crystal	case	method	remark	binding energy Eb of the titanium 2p3/2 level with respect to the vacuum level of the surface without adsorbates (calibrated to one measured line) [eV]
clean anatase TiO₂(101)	surface Ti atom (bonded to 5 O, and to Cl of the adsorbate; 0.7 Å below the adsorbate-free surface's top heavy atom) beside reacted SiH2Cl2 (split into ClH2Si (on O and Ti) and Cl (on Ti)), at a coverage of 0.86/nm²	PBEsol ΔSCF on r²SCAN+rVV10 geometries	its lab check passed, but had no case like this; its calibration, in a metal, may not carry over; other products may be lower; less sure, as electrons probably drifted into a level that the hole pulls down; less sure for a transition metal in a compound	463.09